{"formula": "amorphous InGaZnO4 of low density (5.53 g/cm³)", "case": "Zn atom (bonded to 4 O; 2.93 Å from the defect) at an O vacancy holding one H (charge -1; as H on metal; the missing O was bonded to 1 In, 2 Ga and 1 Zn; nearest metals Ga at 1.8 Å, In at 2.5 Å, Ga at 2.5 Å, Zn at 2.7 Å and Zn at 2.9 Å)", "xc": "DFT-r2SCAN", "remark": "such values missed their lab check; a learned potential made the glass; it may ionize in a larger cell; metals trap two of the electrons, and in HSE06 such forms are almost never as stable as charge +1; includes a lasting rearrangement of the glass", "⁶⁷Zn NMR quadrupolar coupling parameter C_Q [MHz]": 29.8, "η (EFG)": 0.67}